Computed values

GGA-PBEsol predicts that LaTaO4 (P-4m2) (using the LuTaO4 cell parameters) (remark: doubtful) has an average La-site bond length (4 nearest neighbors) of 2.323 angstrom.
GGA-PBEsol predicts that ScLaO3 (C2/c) has an average La-site bond length (4 nearest neighbors) of 2.431 angstrom.